First-principles data

reaction Ru(EtCp)(dmpd)* → Ru(CH3C(CH)CHC(CH2)CH3)(EtCp)* + H* on Ru(0001), dmpd: 2,4-dimethylpentadienyl
functional: harmonic transition-state theory on RPBE//rev-vdW-DF2
remark: an adsorbed state has a lower form, perhaps behind a barrier; the reactant is unbound in this method, so this means little
log10(k1/s⁻¹), forward step, T = 200 °C: 3.4
log10(k1/s⁻¹), forward step, T = 300 °C: 5.1
log10(k1/s⁻¹), forward step, T = 400 °C: 6.3